We ran PBEsol on ordered Hf0.5Ti0.5O2 [Pmmn, No. 59] (under 2 GPa pressure) and found that its effective mass of electrons is 0.90 m0.
When zinc metasilicate [R32, No. 155] ([0001] axis strained uniaxially by +1.2%) is calculated with LDA, the effective mass of electrons is 0.34 m0.